Crystal  Space group  Case  Method  Result
Sr4Sc4In3Ga  I4mm  +2% uniaxial strain along [110], other dimensions held  HISS  E_strain 3.321 meV atom⁻¹; σ (uniaxial, tension positive) 1.657 GPa
intermetallic Sc2Ru3In  Cmmm  -  rev-vdW-DF2  formation enthalpy -0.35 eV per atom
YZnSbO  P4/nmm  -  GW (G0W0@HSE06)  theoretical lowest direct band-gap energy E_dir 1.432 eV
CaPbTi2O6 (calcium lead titanium oxide)  Pmm2  -  DFT-HSE06  theoretical E_gap 3.96 eV
La3P2O  Immm  -  DFT-HSE06  density of states within about 0.2 eV of the Fermi energy 0.238 states/eV per atom; Hill-averaged shear modulus GH 48.93 GPa; Hill-averaged Young's modulus 123.5 GPa; isotropic Poisson ratio (VRH) 0.262; longitudinal wave speed cL in a polycrystal 5.142 km s⁻¹; transverse elastic wave velocity in the polycrystal 2.921 km s⁻¹
intermetallic Hf2Mo  P-3m1  -  DFT-r2SCAN  volume per atom 19.5 Å³ per atom
Al3InGa2As2P4  C2  -  DFT-r2SCAN  formation enthalpy -0.57 eV per atom
Ta4SbAs7  P1  -  DFT-r2SCAN  average distance between Sb and its 5 nearest neighbours 2.759 Å